DFT results

At the HISS level, a P(Si)-P(Si) pair in beta-Si₃N₄ (total magnetization (μB): 1 for q = +1, 0 for q = 0, metastable minimum for q = +1) (remark: it has rearranged away from the named sites; one charge is never the lowest (negative U); such values missed their lab check) shows a Franck–Condon energy E_FC in final charge state +1, from the ground-state geometry of initial charge state 0 of 1.38 eV, a S_HR in charge state +1, from the geometry of charge state 0 of 28, a 1D effective phonon energy ħΩ, charge +1, +1/0 CCD of 44 meV, a Franck–Condon energy E_FC in final charge state 0, from the ground-state geometry of initial charge state +1 of 1.65 eV, a S_HR in charge state 0, from the geometry of charge state +1 of 30 and a 1D effective phonon energy ħΩ, charge 0, +1/0 CCD of 52 meV.

According to DFT (r2SCAN), a Sc(Hf)-V(O) pair in monoclinic HfO₂ (P2₁/c, no. 14) (O sublattice position coordinated by 4 Hf atoms, mean separation 2.20 Å, total spin magnetization 1 μB (charge state 0), 0 μB (charge state -1), metastable state of the 0 defect) (remark: such values missed their lab check) has a Franck–Condon energy E_FC in final charge state 0, from the ground-state geometry of initial charge state -1 of 0.93 eV, a S_HR in charge state 0, from the geometry of charge state -1 of 27, a 1D effective phonon energy ħΩ, charge 0, 0/-1 CCD of 27 meV, a Franck–Condon energy E_FC in final charge state -1, from the ground-state geometry of initial charge state 0 of 0.91 eV, a S_HR in charge state -1, from the geometry of charge state 0 of 26 and a 1D effective phonon energy ħΩ, charge -1, 0/-1 CCD of 27 meV.

At the DFT (r2SCAN) level, an Al(Ga)-V(Ga) pair in GaN (N↑ − N↓ equivalent to 3 μB at q = 0 and 2 μB at q = -1) (remark: the spin is unsure; such values missed their lab check) shows a Franck–Condon energy E_FC in final charge state 0, from the ground-state geometry of initial charge state -1 of 0.38 eV, a S_HR in charge state 0, from the geometry of charge state -1 of 9.0, a 1D effective phonon energy ħΩ, charge 0, 0/-1 CCD of 32 meV, a Franck–Condon energy E_FC in final charge state -1, from the ground-state geometry of initial charge state 0 of 0.37 eV, a S_HR in charge state -1, from the geometry of charge state 0 of 7.8 and a 1D effective phonon energy ħΩ, charge -1, 0/-1 CCD of 36 meV.

At the hybrid DFT (HSE06) level, a Be(Si)-Ti(Si) pair in 4H-SiC (P6₃mc, no. 186) (Si_h–Si_k site pair, M(q = 0) = 2 μ_B, M(q = -1) = 1 μ_B) (remark: the spin is unsure; such values missed their lab check) shows a Franck–Condon energy E_FC in final charge state 0, from the ground-state geometry of initial charge state -1 of 0.34 eV, a S_HR in charge state 0, from the geometry of charge state -1 of 6.3, a 1D effective phonon energy ħΩ, charge 0, 0/-1 CCD of 45 meV, a Franck–Condon energy E_FC in final charge state -1, from the ground-state geometry of initial charge state 0 of 0.51 eV, a S_HR in charge state -1, from the geometry of charge state 0 of 6.8 and a 1D effective phonon energy ħΩ, charge -1, 0/-1 CCD of 69 meV.